formula  space group  method  remark  result
MgPtCuAu  Pmmm  r2SCAN  metallic, and in good metals electrons carry most of the heat  ratio of bulk to shear moduli (K/G) 2.35; longitudinal speed of sound 4.22 km/s; transverse speed of sound 2.20 km/s; average sound velocity 2.46 km/s; Debye temperature TD 297 K; κph,min 0.79 W/mK
monoclinic Ag4 F3 S1  P2/c  r2SCAN  -  average Bader volume of Ag 16.9 Å3; average Bader volume of S 19.0 Å3; average Bader volume of F 11.8 Å3
hexagonal Ag1 Er1 Si1  P-62m  r2SCAN  -  compression modulus 100 GPa
BiCu3O6  Cmmm  r2SCAN  -  elastic stiffness constant C11 324 GPa; elastic stiffness constant C12 132 GPa; elastic stiffness constant C13 120 GPa; elastic stiffness constant C22 302 GPa; elastic stiffness constant C23 109 GPa; elastic stiffness constant C33 188 GPa
monoclinic Ca1 Mg4 O12 V3  Cc  r2SCAN+U shifted to the HSE06 gap  -  n(0) 1.94; electronic part of the relative permittivity (εel) 3.75; refractive index n (λ = 589 nm) 1.98; birefringence in the long-wavelength limit 0.045; 589 nm birefringence 0.053; lowest photon energy with direct absorption coefficient α_dir ≥ 1 μm⁻¹ 2.73 eV
monoclinic Np1 O8 P2 Rb1  C2/m  r2SCAN+U  -  number of electrons in occupied 4p states per Rb atom 6.0; mean energy of the filled rubidium 4p states measured from the valence band edge -7.87 eV; number of electrons in occupied 6d states per Np atom 1.5; mean energy of the filled neptunium 6d states measured from the valence band edge -4.32 eV; number of electrons in occupied 5f states per Np atom 3.5; mean energy of the filled neptunium 5f states measured from the valence band edge -1.30 eV
orthorhombic Al3 Ti3 V2  Immm  r2SCAN  -  EFG Vzz (V) -2.64 ×10²¹ V/m²; (Vxx − Vyy)/Vzz at the V site 0.71; magnitude of e²qQ/h at the V site 3.32 MHz; highest nuclear quadrupole resonance frequency of vanadium 0.673 MHz
rhombohedral Co6 Ti7  R-3m  r2SCAN  -  elastic stiffness constant C11 289 GPa; elastic stiffness constant C12 94.7 GPa; elastic stiffness constant C13 111 GPa; elastic stiffness constant C33 242 GPa; elastic stiffness constant C44 40.7 GPa; elastic stiffness constant C14 -0.9 GPa
LaSc3Fe  Pm-3m  r2SCAN  -  reflectance at 450 nm 58 %; reflectance at 550 nm 58 %; reflectance at 633 nm 56 %; reflectance at 650 nm 55 %
tetragonal In2 Nb1 Ni9  P4/mmm  r2SCAN  -  volume per atom 12 Å^3/atom
tetragonal Bi1 Ga1 Ge2  I-42d  r2SCAN+rVV10  -  number of electrons in occupied 4p states per Ge atom 2.7; occupied Ge 4p band center relative to the Fermi level -3.21 eV; number of electrons in occupied 6s states per Bi atom 1.6; occupied Bi 6s band center relative to the Fermi level -11.56 eV; number of electrons in occupied 6p states per Bi atom 3.0; occupied Bi 6p band center relative to the Fermi level -3.42 eV
Fr2CuAsI6  Fm-3m  r2SCAN+rVV10  -  heat of formation -0.8 eV/atom
La2YRhPd2Sn3  Amm2  r2SCAN  -  compression modulus 96 GPa
cubic Co4 Fe1 Ti1  F-43m  r2SCAN  -  closest Co–Co contact distance 2.33 angstrom; Fe–Co nearest-neighbor distance 2.74 angstrom; Ti–Co nearest-neighbor distance 2.74 angstrom
rhombohedral Ba1 Cl10 Pb4  R-3m  r2SCAN+rVV10 shifted to the HSE06 gap  -  ordinary index no at 589 nm (E ⊥ c) 2.07; index of refraction along c at a wavelength of 589 nm 2.08
2H-VS2  -  r2SCAN+rVV10 shifted to the HSE06 gap  -  n(0) 3.76; electronic part of the relative permittivity (εel) 14.1; refractive index n (λ = 589 nm) 3.59; birefringence in the long-wavelength limit 0.803; 589 nm birefringence 0.777; lowest photon energy with direct absorption coefficient α_dir ≥ 1 μm⁻¹ 0.92 eV